Calculated properties

Pt12GaSn3 in P4/mmm, neutral Sn vacancy (site 2 of 2), 32-atom cell by r2SCAN meta-GGA -> mean density of states in a window of roughly ±0.4 eV centred on E_F 0.540 states/eV per atom
Cu2Cr3TaS8 in P2/m, No. 10, Al substituting for Cr (site 2 of 2), 1 out of 6 by r2SCAN meta-GGA (remark: not the ground state) -> mean density of states in a window of roughly ±0.4 eV centred on E_F 0.124 states/eV per atom, spin polarisation of the electronic states near the Fermi level -2.25 %, total spin magnetic moment of the cell 14.98 μ_B, max. atomic spin moment m_s 2.934 μ_B
HfCo2Al5 in I4/mmm, No. 139, Au substituting for Co, 1 out of 8 by DFT (PBEsol) -> mean density of states in a window of roughly ±0.4 eV centred on E_F 0.421 states/eV per atom
YScInAl in P4mm, No. 99, Ga substituting for In, 1 out of 8 by optPBE-vdW -> mean density of states in a window of roughly ±0.4 eV centred on E_F 0.631 states/eV per atom
AgZn7Ga4 in P-3m1, No. 164, neutral Ag vacancy, supercell of 48 atoms by HSE06 hybrid DFT -> mean density of states in a window of roughly ±0.4 eV centred on E_F 0.280 states/eV per atom
TaSiTe in P4/nmm, neutral Si-on-Ta antisite, 24-atom cell by rVV10 -> mean density of states in a window of roughly ±0.4 eV centred on E_F 0.410 states/eV per atom
hexagonal HfB2 by DFT-LDA -> mean density of states in a window of roughly ±0.4 eV centred on E_F 0.095 states/eV per atom
CaYSn2 in P4/mmm, Ge substituting for Sn, 1 in 16 by r2SCAN meta-GGA -> mean density of states in a window of roughly ±0.4 eV centred on E_F 0.551 states/eV per atom
PtAgCu6 in P4/mmm, No. 123, neutral Ag vacancy, supercell of 32 atoms by rev-vdW-DF2 -> mean density of states in a window of roughly ±0.4 eV centred on E_F 0.328 states/eV per atom
SnZr2MoS8 in C2/m by r2SCAN meta-GGA -> mean density of states in a window of roughly ±0.4 eV centred on E_F 0.373 states/eV per atom
Y8SnSb3Te4 in R-3m, No. 166, neutral Te on the Sb site, supercell of 32 atoms by DFT (PBEsol) -> mean density of states in a window of roughly ±0.4 eV centred on E_F 0.379 states/eV per atom
Ti3Rh2In3 in P-62m, neutral In-on-Ti antisite, 24-atom cell by r2SCAN meta-GGA -> mean density of states in a window of roughly ±0.4 eV centred on E_F 0.577 states/eV per atom